Computed values

1. NbRuP (F-43m, No. 216): DFT-PBEsol enthalpy of formation -0.60 eV/atom
2. GaAlAsSb (P3m1, No. 156): PET-OMAD-S (machine-learned potential) V/N 25.7 Å³/atom
3. GaInSb₂Te₆ (Imm2, No. 44): SevenNet-l3i5 (machine-learned potential) (remark: without LO-TO splitting) highest-frequency Γ mode without LO–TO splitting 125 1/cm
4. Ti₂In (P6₃/mmc, No. 194): rMS-RPBEl mean density of states in a window of roughly ±0.2 eV centred on EF 1.275 states/eV per atom
5. Zn₄O₃S (I-42m, No. 121): DD-r²SCANH calculated lowest direct bandgap 2.963 eV
6. Si₃C (P3m1, No. 156), at 12 GPa: WC mean density of states in a window of roughly ±0.4 eV centred on EF 0.317 states/eV per atom
7. TiMoC (Cm, No. 8): DFT-PBEsol enthalpy of formation -0.54 eV/atom
8. BaFe₂PAs (I4mm, No. 107), +1.5% uniaxial strain along [100]: PBEsol+DMFT largest lasting magnetic moment of any d shell in the paramagnetic regime 0.318 μ_B, largest equal-time local magnetic moment of any d shell 1.770 μ_B, mass enhancement factor 1.459
9. RuCu₄ (R-3m, No. 166): MACE-MPA-0 (machine-learned potential) bulk modulus 154 GPa
10. BaLu₂Ag₃ (P4/mmm, No. 123): DFT-r2SCAN resistivity ρ at 300 K 23.6 uOhm cm
11. CsSrBiBr₆ (P312, No. 149), +0.8% biaxial strain in the (11-20) plane: DFT-PBEsol lowest optical-branch frequency at the BZ center (negative for an imaginary mode) 13.41 1/cm, direction-averaged optical dielectric constant 3.101, long-wavelength refractive index n∞ averaged over polarisation directions 1.761
12. NbPt2 (I4/mmm): DFT-PBEsol bulk modulus 265 GPa
13. BaCa₂S₃ (Immm, No. 71): SevenNet-l3i5 (machine-learned potential) bulk modulus 44 GPa
14. Mg2C (Fm-3m): DFT-PBEsol V/N 13.3 Å³/atom
15. Sn₃Ge₃Si₂ (Pmm2, No. 25): PET-OMat-S (machine-learned potential) (remark: without LO-TO splitting) highest-frequency Γ mode without LO–TO splitting 340 1/cm
16. DyAu₃Ga₂ (P6/mmm, No. 191): MACE-MPA-0 (machine-learned potential) isotropic shear modulus μ (Hill approximation) 27.81 GPa, Young's modulus (Voigt–Reuss–Hill average) 75.69 GPa, C11 117.0 GPa, C12 65.48 GPa, C13 74.37 GPa, C33 170.0 GPa
17. ZnScGaS₃Te (P1, No. 1): LAK (remark: doubtful) mh* (harmonic average over directions) 1.624 m_0
18. NaGeSb (P63mc), +2% biaxial strain in the (0001) plane: vdW-DF3-opt2 calculated band gap 0.00 eV
19. Sr₂IrNi₂ (Immm, No. 71): PET-OMat-S (machine-learned potential) V/N 21.1 Å³/atom
20. ZrMg₂Ga (I4/mmm, No. 139): PET-OMAD-S (machine-learned potential) C44 18.68 GPa, ν_VRH 0.365
21. Li₂PbS₃ (Imm2, No. 44): DFT-HSE06 calculated band gap 1.94 eV
22. SrCaTe6 (P-4): AM05 effective mass of electrons 0.16 m_0
23. Be2SbN3 (Cmc21): DFT-r2SCAN calculated lowest direct bandgap 2.319 eV
24. Cu₃AgCl₄ (I-42m, No. 121), +0.8% biaxial strain in the (001) plane: DFT-PBEsol lowest optical-branch frequency at the BZ center (negative for an imaginary mode) 18.02 1/cm